Calculated properties

## MgVI4 (P2/m), sheet, 1 layer
MACE-MPA-0+D3(BJ) (machine-learned potential) results
cleaving energy: 0.21 J/m^2

## tetragonal In4AuTi5 (P4/mmm)
OFR2 results
calculated energy band gap: 0.00 eV

## Ti2WNi (P4/mmm), (110) surface, 6.6 Å film
EAM (force field) results
surface energy: 1.81 J/m^2

## Zn4RhIrSi2, (11-20) thin film, about 8 Å thick, with Pt for the outermost Ir
HSE06 results
work function: 4.71 eV

## TaNbZn6 (P4/mmm)
r²SCAN results
unit-cell parameter a: 3.894 Å
unit cell dimension c: 7.788 Å
calculated density: 9.365 g/cm^3
mean nearest-neighbor separation: 2.753 Å
average distance between Ta and its 12 nearest neighbours: 2.753 Å

## monoclinic HfSnSe3 (P21/m), 2D slab, 1 layer
HSE06 results
calculated lowest direct band-gap energy E_dir: 0.947 eV

## Sc5Ga2N7 (C2/m), neutral N vacancy (site 4 of 4), 42-atom cell, from the pure elements
PBEsol results
energy of formation: 2.71 eV

## In3GaSeS3 (Pm), neutral S vacancy (next to 3 In), 32-atom cell, from the pure elements
HSE06 results
energy of formation: 2.39 eV

## rhombohedral MnB2SnO6 (R-3), neutral antisite Sn on the Mn sublattice, 40-atom cell
PBEsol results
calculated widest band gap in the vicinity of the Fermi level: 1.895 eV
calculated energy separation between the highest filled and lowest empty states: 1.895 eV

## SnSb3Te6 (Cm)
r2SCAN+D3(BJ) results
calculated energy band gap: 0.00 eV

## tetragonal NiRhMg4 (I422)
PBEsol results
K0: 68 GPa

## TiV3N (P4/mmm)
WC results
electronic DOS in a window of about ±0.4 eV centered on the Fermi energy: 0.993 states/eV per atom

## Mo4Cr (I4/m), (110) surface, 9.7 Å film
PET-OMat-S (machine-learned potential) results
surface energy: 2.97 J/m^2

## Pd3PtCu4 (Im-3m)
PBEsol results
K0: 195 GPa

## monoclinic scandium tantalate (P2/m), neutral Ta vacancy defect, 24-atom cell
optB88-vdW results
remark: doubtful: the cell, or its vacuum, may be too small for this result
M_tot per cell: 3 μ_B
largest atomic spin magnetic moment: 0.764 μ_B

## tetragonal VTiN2 (P4/mmm)
SCAN results
electronic DOS in a window of about ±0.4 eV centered on the Fermi energy: 0.646 states/eV per atom

## tetragonal Al2GeSe (I-42d), (110)-oriented surface, 8.1 Å film
LDA results
calculated energy band gap: 0.79 eV

## monoclinic GeS2O8 (C2/m), P on the O site (site 2 of 3), 1 in 24
r2SCAN+D3(BJ)-ATM results
remark: doubtful: it includes the strain energy of another functional's geometry
ΔE_sub: 4.76 eV

## trigonal CaCsSbBr6 (P312), (11-20)-oriented surface, 14.7 Å film
SCAN+rVV10 results
remark: doubtful: it includes the strain energy of another functional's geometry
surface energy: 0.21 J/m^2

## orthorhombic Mo6Ti (Fmmm), (100)-oriented surface, 4.7 Å film
LDA results
electronic DOS in a window of about ±0.2 eV centered on the Fermi energy: 1.032 states/eV per atom

## orthorhombic CdLaCsTe3 (Cmcm), Se on the Te site (4-fold site), 1 in 18
HSE06 results
calculated widest band gap in the vicinity of the Fermi level: 2.473 eV
calculated energy separation between the highest filled and lowest empty states: 2.473 eV

## hexagonal Cu3Ni2Pt (P-6m2), (11-20)-oriented surface, 3.9 Å film
r²SCAN results
magnetization M: 0.32 μ_B/atom

## YCuS2 (Pnma)
DD-PBE0 results
calculated widest band gap in the vicinity of the Fermi level: 2.476 eV
calculated energy separation between the highest filled and lowest empty states: 2.476 eV

## monoclinic VZrHf2S8 (P2/m), Cl on the S site (next to 2 Hf and 1 V), 1 in 16
r²SCAN results
electronic DOS in a window of about ±0.4 eV centered on the Fermi energy: 0.172 states/eV per atom
spin polarization ratio near the Fermi energy: 90.19 %
M_tot per cell: 3 μ_B
largest atomic spin magnetic moment: 1.614 μ_B

## cubic ZnCoMn2 (F-43m)
r²SCAN results
electronic DOS in a window of about ±0.2 eV centered on the Fermi energy: 0.800 states/eV per atom
mean Fermi velocity ⟨vF⟩: 1.776 10⁵ m/s
spin polarization ratio near the Fermi energy: -27.95 %
largest atomic spin magnetic moment: 3.426 μ_B

## rhombohedral YLi2RbCl6 (R-3), neutral Y vacancy defect, 40-atom cell
r²SCAN results
mean radial displacement of the defect's first coordination shell (positive outward): -0.199 Å
maximum displacement of a host atom from its unrelaxed position: 0.280 Å

## triclinic ordered GaTe0.25Se0.625S0.125 (P1), Bi on the Te site (site 2 of 2), 1 in 4
HSE06+D3(BJ) results
remark: doubtful
M_tot per cell: 0.000 μ_B
largest atomic spin magnetic moment: 0.000 μ_B

## rhombohedral Y8GeSe3S3 (R-3m), neutral S vacancy defect, 30-atom cell
HISS results
electronic DOS in a window of about ±0.4 eV centered on the Fermi energy: 0.392 states/eV per atom

## RbKSe5 (Cm), (010) surface, 8.4 Å film
r2SCAN+D3(BJ) results
surface energy: 0.35 J/m^2

## TaPtAl (F-43m), neutral Al vacancy, 24-atom cell
LDA results
remark: doubtful
M_tot per cell: 0.043 μ_B
largest atomic spin magnetic moment: 0.007 μ_B

## tetragonal Au2VTi5 (P-4m2), neutral antisite Au on the vanadium sublattice, 32-atom cell, from the pure elements
r²SCAN results
energy of formation: -0.25 eV

## MoWTl2O8 (Immm)
r²SCAN results
electronic DOS in a window of about ±0.4 eV centered on the Fermi energy: 0.296 states/eV per atom
energy relative to the composition-weighted average of MoTlO4 and WTlO4 in their Cmmm forms: 9.851 meV/atom